Task: estimate the r2SCAN result for Ge on the Si site near the interface of SiO$_{2}$ on Si$_{3}$N$_{4}$ (site in the amorphous SiO$_{2}$ film, 0.9 Å off interface 2, bonds to 1 nitrogen and 3 oxygen) (remark: one site in one model; the same calculation in HSE06 missed its lab check).
Answer: E$_{t}$ − E$_{v}$ (0/-2), a-Si$_{3}$N$_{4}$ 2.49 eV